gas-phase reaction SiH<sub>3</sub>N(CH<sub>3</sub>)<sub>2</sub> + CH<sub>3</sub>SH → SiH<sub>3</sub>SCH<sub>3</sub> + HN(CH<sub>3</sub>)<sub>2</sub> by transition-state theory with Eckart tunneling on ωB97M-V//ωB97X-D3(BJ) (remark: this method missed its lab check on rates; part of the path wasn't followed, so the barrier may be higher) -> common logarithm of the limiting high-pressure reaction probability per collision at 100 °C -14.7, common logarithm of the limiting high-pressure reaction probability per collision at 200 °C -12.8, common logarithm of the limiting high-pressure reaction probability per collision at 300 °C -11.5, common logarithm of the limiting high-pressure reaction probability per collision at 400 °C -10.6
amorphous InGaZnO_x (In/Ga/Zn molar ratio 2/1/2), O atom (bonded to 3 In and 1 Zn; 3.87 Å from the defect) at interstitial H (charge -1; as a hydroxyl; nearest metals Zn at 2.6 Å, In at 2.6 Å, In at 2.9 Å, In at 2.9 Å and In at 3.0 Å) by DFT (r2SCAN) (remark: such values missed their lab check; a learned potential made the glass; it may ionize in a larger cell; metals trap two of the electrons, and in HSE06 such forms are almost never as stable as charge +1) -> ¹⁷O NMR quadrupolar coupling parameter C_Q 3.78 MHz, EFG asymmetry parameter η 0.06